Calculated properties

Q: What does PBEsol + Landauer transport give for an fcc Ir bicrystal boundary of asymmetric tilt type, 49.1° about [111], plane pair (0 1 -1)/(-4 5 -1) (remark: the same calculation in r2SCAN missed its lab check; a form of nearly equal energy has another resistance)?
A: The specific resistance is 0.568 fΩ m², the mean electron reflection probability (incident from the (0 1 -1) grain) is 52.9 %, the mean electron reflection probability (incident from the (-4 5 -1) grain) is 54.0 % and the Landauer conductance per area is 0.9423 ×10¹⁵ S/m².

Task: estimate the HSE06 on r2SCAN geometries result for a Zn atom (neighbours O at 1.96, 1.96 and 1.98 Å; H at 1.65 Å; nearest metal Ga at 3.03 Å; 1.65 Å from the defect) at an O vacancy holding one H (charge -1; as H on metal; the missing O was bonded to 1 In, 1 Ga and 1 Zn; nearest metals Ga at 1.4 Å, In at 1.8 Å, Zn at 2.2 Å, In at 3.2 Å and Zn at 3.3 Å) in amorphous In-Ga-Zn oxide (In:Ga:Zn = 4:2:3) (remark: such values missed their lab check; a learned potential made the glass; it may ionize in a larger cell; metals trap two of the electrons, and in HSE06 such forms are almost never as stable as charge +1).
Answer: quadrupole coupling C_Q of ⁶⁷Zn 17.1 MHz and field-gradient asymmetry η 0.55

Task: estimate the HSE06 (relaxed in HSE06) result for a molecule of O2 occupying an interstice of a low-density amorphous InGaZnO4 network (mass density 5.53 g/cm³) (next to a void, where at charge 0 it settles as molecular O2 in the triplet state, both O atoms lacking bonds to metal cations) (remark: a learned potential made the glass; not checked against measurements, and a related check on crystals missed; one site in one model; includes a lasting rearrangement of the glass).
Answer: transition level below conduction band (0/-2) 0.51 eV and transition level below conduction band (-1/-2) 0.49 eV

Q: What does rev-vdW-DF2 with HSE06 band edges give for Ge_S in wurtzite cadmium(II) sulfide [P6_3mc] (μi = μi(pure element) for every species) (remark: not checked against measurements)?
A: The formation energy with Fermi level in mid gap is 3.73 eV and the most stable charge with Fermi level in mid gap is 2 e.